Simulation summary

Q: What does HSE06 give for monoclinic ordered Cs0.5KNa0.5AuAs [Pm, no. 6] (remark: doubtful: the cell and its end members may not have kept one structure)?
A: The energy of mixing from K3NaAu2As2 and Cs3NaAu2As2 in the Pm structure is 15.96 meV/atom.